Computed values

formula	case	functional	remark	calculated bandgap energy (counting any defect levels) [eV]
non-polar orthorhombic (Pbcn) Hf0.5Zr0.5O2 with Ti on 12.5% of the cation sites	clamped to the polar phase's (001) plane at -2% biaxial strain, in its own lowest orientation, one quasi-random Hf14Zr14Ti4O64 cell	r2SCAN	not checked against measurements	3.79
zinc blende AlN with Zn on 4.17% of the cation sites and Sn on 4.17% of the cation sites	stress-free, one quasi-random Al44Zn2Sn2N48 cell	r2SCAN+rVV10	the same calculation in HSE06 missed its lab check	2.58